Simulation summary

- Cd2Hg2STe3 (P3m1), neutral Hg vacancy (next to 3 S and 1 Te), 32-atom supercell, elemental reference states: vdW-DF3-opt1 (remark: doubtful: it includes the strain energy of another functional's geometry) E_form 1.41 eV
- CsRbCdHgSb2 (P3m1), neutral interstitial H, 24-atom supercell, elemental reference states: r2SCAN meta-GGA E_form 0.99 eV
- LaYAl2O6 (Imm2), neutral Al vacancy, 40-atom cell, from the pure elements: r2SCAN meta-GGA E_form 13.15 eV
- Mg3Cu8In (Cm), neutral Mg vacancy (next to 12 Cu, 1 In and 3 Mg), 36-atom supercell, elemental reference states: HSE06 hybrid DFT (remark: doubtful: it includes the strain energy of another functional's geometry) E_form 1.45 eV
- Cu9ZnGa2 (P4/mmm), neutral Cu vacancy (site 4 of 4), 48-atom supercell, elemental reference states: SG4 (remark: doubtful: it includes the strain energy of another functional's geometry) E_form 1.05 eV
- TiSn3S4Se4 (C2), neutral Se vacancy (site 1 of 2), 24-atom supercell, elemental reference states: MS1 (remark: doubtful: it includes the strain energy of another functional's geometry) E_form 1.03 eV
- Ga3AlAs2Sb2 (Pm), neutral Al on the Sb site (next to 4 Ga), 32-atom supercell, elemental reference states: MACE-MPA-0+D3(BJ) (machine-learned potential) E_form 1.15 eV
- Pd5AuCu2 (I4/mmm), neutral N interstitial, 32-atom cell, from the pure elements: GGA-PBEsol E_form 1.65 eV